According to DFT (r2SCAN), the Sr-Nb pair (Sr_Hf–Nb_Hf) in monoclinic hafnium dioxide in P2₁/c (in the q = -1 charge state) has a Bader charge of Hf (mean over 2 atoms 4.5 Å from the defect's centre) of 2.65 e. At the r2SCAN on r2SCAN+rVV10 geometries level, a Hf atom (in C6H16HfN2; bonded to 2 N, and to 3 O of the surface) of the adsorbed product of the step O-H* + O-Hf(NEtMe)3* → (O)2Hf(NEtMe)2* + HNEtMe (earlier: Hf(NEtMe)4 binds at O-H and loses NEtMe as HNEtMe) on hydroxylated (001) face of monoclinic-phase ZrO₂ bearing 7.5 bridging OH groups per square nanometer (coverage 0.93 × 10¹⁴ cm⁻²) (remark: the product may have lower forms) shows a Bader charge of Hf (ground state) of 2.46 e, a Bader charge of Hf (with the core hole, counting its charge) of 2.54 e and an adsorbate's gain of Bader electrons with the core hole (which overstates the charge transfer) of 0.48. At the DFT (r2SCAN) level, Hf on Al's site next to interstitial O in alpha-Al2O3 in R-3c (charge -1, atom: Hf with 7 O at 1.98 to 2.23 Å, part of the defect) shows a Bader charge of Hf (ground state) of 2.55 e. According to DFT (r2SCAN), Hf on Si's site next to O on N's site in beta-Si3N4 in P63/m (charge -3, on the N site with 3 Si at 1.73 to 1.74 Å, atom: Hf with 1 O at 1.99 Å and 3 N at 2.08 to 2.22 Å, part of the defect) has a Bader charge of Hf (ground state) of 2.18 e.